DFT results

When ordered Ga<sub>0.8</sub>Al<sub>0.2</sub>N (I-4m2) is calculated with r²SCAN+rVV10, the magnetic moment per atom is 0.00 μB/atom.
When CoGa<sub>2</sub>Nb<sub>9</sub>O<sub>48</sub>Sc<sub>9</sub>Ta<sub>3</sub> (P2) is calculated with r²SCAN, the magnetic moment per atom is 0.00 μB/atom.
We ran HSE06 on GaTaO4 (I41md) and found that its magnetic moment per atom is 0.00 μB/atom.
We ran r²SCAN+U on iron(II) aluminate (Pm) and found that its magnetic moment per atom is 0.00 μB/atom.
When N<sub>12</sub>Nb<sub>2</sub>Re<sub>5</sub>W (P321) is calculated with r²SCAN, the magnetic moment per atom is 0.14 μB/atom.
We ran r²SCAN on BW<sub>3</sub> (Cmcm) and found that its magnetic moment per atom is 0.00 μB/atom.
We ran r²SCAN on CaBe13 (Fm-3c) and found that its magnetic moment per atom is 0.00 μB/atom.
When Al<sub>2</sub>As<sub>2</sub>MgTe<sub>2</sub>Zn (P-42<sub>1</sub>m) is calculated with r²SCAN, the magnetic moment per atom is 0.00 μB/atom.
We ran r²SCAN on Ni<sub>2</sub>Ta<sub>3</sub>Ti (Fmm2) and found that its magnetic moment per atom is 0.00 μB/atom.
When BaTiSe3 (Cmc21) is calculated with r²SCAN, the magnetic moment per atom is 0.00 μB/atom.
When FPb<sub>26</sub>RbSe<sub>26</sub> (R3m) is calculated with HSEsol, the magnetic moment per atom is 0.00 μB/atom.
When BC<sub>7</sub>Cs (Pmmm) is calculated with r²SCAN, the magnetic moment per atom is 0.00 μB/atom.
We ran r²SCAN on B<sub>3</sub>GaMoTa (Cmcm) and found that its magnetic moment per atom is 0.00 μB/atom.
We ran r²SCAN on indium monoxide (I4/mmm) and found that its magnetic moment per atom is 0.00 μB/atom.
We ran vdW-DF-cx on BaBi<sub>2</sub>O<sub>6</sub> (P-31m) and found that its magnetic moment per atom is 0.00 μB/atom.
When CuInS<sub>4</sub>Ta<sub>2</sub> (P3m1) is calculated with r²SCAN+rVV10, the magnetic moment per atom is 0.00 μB/atom.